Simulation summary

crystal; symmetry; case; theory; remark; result; measured
tetragonal Zn₂La₃; I4/mmm; (001) slab, 9.5 Å thick layer; DFT-LDA; doubtful: it includes the strain energy of another functional's geometry; surface energy γ 0.78 J m-2; -
rhombohedral TeO₃; R-3c; Zr_{Te} defect, on 1 of 8 sublattice sites; GGA-PBEsol; -; "total magnetic moment per cell 2 μB; largest local spin magnetic moment μ_spin 0.126 μB"; -
orthorhombic CuNiYLa; Amm2; neutral v_{Y} defect, 24-atom cell, chemical potentials of the pure elements; HSE06 hybrid DFT; doubtful: it includes the strain energy of another functional's geometry; defect formation energy 2.28 eV; -
C15 Cr₂Ti; -; Ag_{Ti} defect, on 1 of 8 sublattice sites; OFR2; -; electronic density of states near the Fermi level (within about 0.4 eV) 0.862 states/eV per atom; -
Pd2Ni6N; Fm-3m; -; SevenNet-l3i5 (machine-learned potential); -; "Hill shear modulus 57.10 GPa; VRH Young's modulus 156.6 GPa; elastic constant C11 275.2 GPa; elastic constant C12 166.6 GPa; elastic constant C44 59.04 GPa; VRH Poisson's ratio 0.371"; -
hexagonal Cu₅Si; P-62m; (10-10) slab, 3.8 Å thick layer; GGA-PBEsol; -; vacuum work function 4.30 eV; -
Ba2SiSe4; Ama2; Al substituting for Si, 1 in 4; SOGGA11; -; "computed largest gap near EF 2.929 eV; computed energy gap between occupied and unoccupied states 0.000 eV"; -
VWMo2Si8; Cmm2; (010) surface, 11.7 Å film; DFT-LDA; -; electronic density of states near the Fermi level (within about 0.2 eV) 0.539 states/eV per atom; -
SnS; P4/nmm; (001) surface, 17.2 Å film; MVS; -; E_vac − E_CBM 3.58 eV; SnS (Pnma): electron affinity = 3.65 eV (single crystal, 300 K, XPS and IPES)
orthorhombic Ti₅GeSi₂; Fmmm; -; vdW-DF-cx; -; electronic density of states near the Fermi level (within about 0.4 eV) 1.031 states/eV per atom; -
trigonal ZnCd₃S₃Te; P3m1; -; HSE06 hybrid DFT; -; formation energy -0.71 eV atom⁻¹; -
tetragonal NbScGe; I4/mmm; neutral v_{Sc} defect, 30-atom cell, chemical potentials of the pure elements; r2SCAN meta-GGA; -; defect formation energy 3.38 eV; -
hexagonal IrLa₆Te₂; P-62m; -; GGA-PBEsol; -; bulk modulus 57 GPa; -
monoclinic Ni₃PtCr; C2/m; (010) slab, 7.2 Å thick layer; HSE06 hybrid DFT; -; computed bandgap energy 0.00 eV; -
CaCo3V4O12; Im-3; -; r2SCAN meta-GGA; doubtful; "electronic density of states near the Fermi level (within about 0.4 eV) 0.460 states/eV per atom; spin polarisation in the vicinity of the Fermi level 80.67 %"; -
tetragonal InPd₂Mg₃; P4/mmm; -; DFT-LDA; -; electronic density of states near the Fermi level (within about 0.2 eV) 0.336 states/eV per atom; -